| crystal | space group | system | method | result |
|---|---|---|---|---|
| Ga$_2$Al$_2$As$_3$Bi | Fmm2 | - | r²SCAN0 | theoretical minimum vertical band gap 1.903 eV |
| ordered InSe$_{0.5}$S$_{0.5}$ | P3m1 | - | DD-PBE0 | theoretical minimum vertical band gap 1.573 eV |
| SrSiTeO$_6$ | P$\bar{6}$c2 | using the BaSiTeO$_6$ cell parameters | HSE | theoretical minimum vertical band gap 5.206 eV |
| strontium hexafluorosilicate | Fm$\bar{3}$m | using the SrTiF$_6$ cell parameters | HSE | theoretical minimum vertical band gap 8.689 eV |
| PbGeO$_4$ | I4$_1$md | - | PBE0 | theoretical minimum vertical band gap 2.116 eV |
| Cd$_4$Mg$_3$Se$_2$Te$_5$ | R3m | - | AM05 | theoretical minimum vertical band gap 0.654 eV |
| KCoSe$_2$ | R3m | - | ωB97X | theoretical minimum vertical band gap 6.360 eV |
| MgCd$_3$S$_3$Se | P3m1 | P = 2 GPa | HSE03 | theoretical minimum vertical band gap 1.883 eV |
| Cu$_3$In$_3$SiSe$_8$ | P$\bar{4}$ | - | HSE | theoretical minimum vertical band gap 1.473 eV |
| barium hexafluorosilicate | Fm$\bar{3}$m | +3% equibiaxial strain in (001) | HSE | theoretical minimum vertical band gap 8.751 eV |
| CaZrPbO$_5$ | P$\bar{1}$ | +2.4% uniaxial deformation along [100] | DD-RSH-CAM+SOC | theoretical minimum vertical band gap 4.167 eV |
| Sr$_4$CdS$_5$ | I4/mmm | - | HSE | theoretical minimum vertical band gap 2.782 eV; directionally averaged hole effective mass (harmonic mean) 0.655 m_e; Voigt–Reuss–Hill shear modulus 33.22 GPa; E$_{VRH}$ 82.59 GPa; elastic stiffness constant C$_{11}$ 94.24 GPa; elastic stiffness constant C$_{12}$ 39.31 GPa |